{"compound": "intermetallic VNi₂Zn", "space_group": "P4/mmm", "system": "Cd replacing Zn (Cd_Zn), 1 in every 8 substituted", "method": "DFT (r2SCAN)", "a-axis lattice constant [Å]": 2.578, "lattice constant c [Å]": 7.092, "average distance from the dopant site to its 12 nearest neighbors [Å]": 2.606, "atomic volume change ΔΩ/Ω_0 [%]": 1.791}
{"compound": "ordered PbS₀.₆Se₀.₄", "space_group": "C2/m", "system": "P replacing S (P_S) (site 1 of 2), 1 in every 9 substituted", "method": "DFT (PBEsol)", "a-axis lattice constant [Å]": 14.07, "lattice parameter b [Å]": 4.210, "lattice constant c [Å]": 10.31, "average distance from the dopant site to its 6 nearest neighbors [Å]": 2.884, "atomic volume change ΔΩ/Ω_0 [%]": -0.737}
{"compound": "Ti₂SiAs₃", "space_group": "P4̄m2", "system": "Hf replacing Ti (Hf_Ti), 1 in every 8 substituted", "method": "DFT (r2SCAN)", "a-axis lattice constant [Å]": 3.537, "lattice constant c [Å]": 7.865, "average distance from the dopant site to its 9 nearest neighbors [Å]": 2.756, "atomic volume change ΔΩ/Ω_0 [%]": 1.626}
{"compound": "P", "space_group": "Amm2", "method": "r2SCAN+D3(BJ)", "a-axis lattice constant [Å]": 3.247, "lattice parameter b [Å]": 9.945, "lattice constant c [Å]": 7.868}
{"compound": "calcium tin oxide Ca₂SnO₄", "space_group": "Pbam", "system": "Cu replacing Ca (Cu_Ca), 1 in every 8 substituted", "method": "hybrid DFT (HSE06)", "a-axis lattice constant [Å]": 5.719, "lattice parameter b [Å]": 9.798, "lattice constant c [Å]": 3.208, "average distance from the dopant site to its 7 nearest neighbors [Å]": 2.343, "atomic volume change ΔΩ/Ω_0 [%]": -1.344}
{"compound": "hexagonal Ga2S3", "space_group": "P61", "system": "Cu substituting for Ga (site 1 of 2), 1 in 12", "method": "hybrid DFT (HSE06)", "a-axis lattice constant [Å]": 6.492, "lattice constant c [Å]": 18.10, "average distance from the dopant site to its 4 nearest neighbors [Å]": 2.357, "atomic volume change ΔΩ/Ω_0 [%]": -1.137}
{"compound": "Mg₂PN₃", "space_group": "Cmc2₁", "system": "Co replacing Mg (Co_Mg), 1 in every 12 substituted", "method": "hybrid DFT (HSE06)", "a-axis lattice constant [Å]": 9.682, "lattice parameter b [Å]": 5.628, "lattice constant c [Å]": 4.721, "average distance from the dopant site to its 4 nearest neighbors [Å]": 2.070, "atomic volume change ΔΩ/Ω_0 [%]": -0.233}
{"compound": "Ir2Co", "space_group": "C2/m", "system": "Mn substituting for Co, 25% Mn", "method": "DFT (PBEsol)", "a-axis lattice constant [Å]": 9.623, "lattice parameter b [Å]": 2.681, "lattice constant c [Å]": 6.231, "average distance from the dopant site to its 12 nearest neighbors [Å]": 2.621, "atomic volume change ΔΩ/Ω_0 [%]": 0.169}
{"compound": "intermetallic Ru₂Al₃", "space_group": "I4/mmm", "system": "Ni replacing Al (Ni_Al) (next to 9 Al and 5 Ru), 1 in every 27 substituted", "method": "DFT (r2SCAN)", "a-axis lattice constant [Å]": 3.062, "lattice constant c [Å]": 14.34, "average distance from the dopant site to its 14 nearest neighbors [Å]": 2.744, "atomic volume change ΔΩ/Ω_0 [%]": -0.561}
{"compound": "Zr₃SiO₈", "space_group": "Cm", "method": "DFT (r2SCAN)", "a-axis lattice constant [Å]": 22.05, "lattice parameter b [Å]": 7.023, "lattice constant c [Å]": 7.023}
{"compound": "scandium gold oxide ScAu₃O₆", "space_group": "P1̄", "system": "Pb replacing Au (Pb_Au) (site 2 of 3), x_Pb = 11.1%", "method": "DFT (r2SCAN)", "a-axis lattice constant [Å]": 4.391, "lattice parameter b [Å]": 5.843, "lattice constant c [Å]": 5.801, "average distance from the dopant site to its 4 nearest neighbors [Å]": 2.206, "atomic volume change ΔΩ/Ω_0 [%]": 2.210}
{"compound": "GaPb₁₅S₈Te₈", "space_group": "Cm", "method": "DFT (PBEsol)", "a-axis lattice constant [Å]": 14.79, "lattice parameter b [Å]": 17.00, "lattice constant c [Å]": 10.57}
{"compound": "cobaltite (CoAsS)", "measured": "a = 5.578 Å (cobaltite, 298 K, pseudocubic cell, on the paper's own axes), density 6.5 g/cm³ (cobaltite)", "method": "hybrid DFT (HSE06)", "a-axis lattice constant [Å]": 5.545, "lattice parameter b [Å]": 5.552, "lattice constant c [Å]": 5.540, "density [g cm⁻³]": 6.462, "mean nearest-neighbour distance [Å]": 2.271, "shortest nearest-neighbor distance [Å]": 2.271}
{"compound": "beta-AgAlO₂", "system": "Au replacing Ag (Au_Ag), 1 in every 8 substituted", "method": "hybrid DFT (HSE06)", "a-axis lattice constant [Å]": 5.517, "lattice parameter b [Å]": 6.897, "lattice constant c [Å]": 5.440, "atomic volume change ΔΩ/Ω_0 [%]": 0.702}
{"compound": "intermetallic AuCu₂Zn", "space_group": "P4/mmm", "system": "Ga replacing Zn (Ga_Zn), 1 in every 8 substituted", "method": "DFT (r2SCAN)", "a-axis lattice constant [Å]": 3.809, "lattice constant c [Å]": 3.741, "average distance from the dopant site to its 12 nearest neighbors [Å]": 2.679, "atomic volume change ΔΩ/Ω_0 [%]": 0.282}
{"compound": "cadmium mercury telluride CdHg₆Te₇", "space_group": "Cm", "system": "Bi replacing Te (Bi_Te) (site 2 of 7), 1 in every 21 substituted", "method": "DFT (r2SCAN)", "a-axis lattice constant [Å]": 15.46, "lattice parameter b [Å]": 4.630, "lattice constant c [Å]": 13.98, "average distance from the dopant site to its 4 nearest neighbors [Å]": 2.828, "atomic volume change ΔΩ/Ω_0 [%]": 0.187}
{"compound": "Y₈Bi₃SbTe₄", "space_group": "R3̄m", "method": "DFT (r2SCAN)", "a-axis lattice constant [Å]": 8.831, "lattice constant c [Å]": 21.53}
{"compound": "intermetallic FeIr₃", "space_group": "Pm3̄m", "system": "Sb replacing Fe (Sb_Fe), 1 in every 8 substituted", "method": "DFT (r2SCAN)", "a-axis lattice constant [Å]": 3.829, "average distance from the dopant site to its 12 nearest neighbors [Å]": 2.765, "atomic volume change ΔΩ/Ω_0 [%]": 1.453}
{"compound": "Ni2AuSn4", "space_group": "C2/m", "method": "DFT (r2SCAN)", "a-axis lattice constant [Å]": 7.347, "lattice parameter b [Å]": 4.239, "lattice constant c [Å]": 9.206, "density [g cm⁻³]": 9.485, "mean nearest-neighbour distance [Å]": 2.640, "average distance from Au to its 8 nearest neighbors [Å]": 2.813}
{"compound": "AlPt27Pd4", "space_group": "Pm-3m", "method": "DFT (r2SCAN)", "a-axis lattice constant [Å]": 7.856}
{"compound": "intermetallic Ag₇Cu₃", "space_group": "R3̄m", "method": "DFT (r2SCAN)", "a-axis lattice constant [Å]": 2.839, "lattice constant c [Å]": 67.34}
{"compound": "Ag2GeSbS4", "space_group": "Pmn21", "system": "Bi substituting for Sb, 1 in 4", "method": "DFT (r2SCAN)", "remark": "doubtful: the k-mesh, or the interpolation on it, may be too coarse", "a-axis lattice constant [Å]": 9.781, "lattice parameter b [Å]": 6.210, "lattice constant c [Å]": 6.013, "average distance from the dopant site to its 4 nearest neighbors [Å]": 2.782, "atomic volume change ΔΩ/Ω_0 [%]": 1.129}
{"compound": "barium niobium oxide Ba₄Nb₂O₉", "space_group": "P6₃/m", "system": "Cs replacing Ba (Cs_Ba) (site 3 of 3), 1 in every 8 substituted", "method": "hybrid DFT (HSE06)", "a-axis lattice constant [Å]": 6.146, "lattice constant c [Å]": 16.49, "average distance from the dopant site to its 6 nearest neighbors [Å]": 3.105, "atomic volume change ΔΩ/Ω_0 [%]": 2.079}
{"compound": "intermetallic FeMnAl₂", "space_group": "P4/mmm", "method": "DFT (r2SCAN)", "a-axis lattice constant [Å]": 2.889, "lattice constant c [Å]": 5.967}